UCuAs2 in P4/nmm
functional: MACE-MPA-0 (machine-learned potential)
formation energy from the elements: -0.47 eV atom⁻¹